Calculated properties

When InGaAl₈N₁₀ (indium gallium aluminum nitride) [P4/m] is calculated with DFT-PBEsol, the E_form is -1.1 eV atom⁻¹.

When Sr₃Ga₃Si₂SbO₁₄ [P321] is calculated with DFT-r2SCAN, the E_form is -2.7 eV atom⁻¹.